First-principles data

With vdW-DF, we obtain for TiSnS2Se2 (C2/m) (+2% uniaxial strain along [010]) a volume of 26.3 Å³ per atom.